First-principles data

1. Si(110) surface with its remaining dangling bonds terminated by H, reaction H2Se(g) → SeH* + H* (dissociative adsorption) at two bonded surface atoms (bare Si and bare Si), 1.25 nm² cell: rev-vdW-DF2//r²SCAN+rVV10 (remark: not checked against measurements) adsorption energy before reaction (negative if bound) -0.78 eV, reaction energy (from the separated reactants to the product) -2.63 eV